{"compound": "Bi₂CaO₆", "space_group": "No. 162", "method": "r²SCAN+rVV10", "crystal density [g/cc]": 7.05, "E_hull (compound itself excluded from the hull) [meV per atom]": 35, "cohesion energy [eV/atom]": 4.25}
{"compound": "As₄CaGa₂Si₂", "space_group": "No. 166", "method": "r²SCAN+rVV10", "crystal density [g/cc]": 4.35, "E_hull (compound itself excluded from the hull) [meV per atom]": 116, "cohesion energy [eV/atom]": 3.78}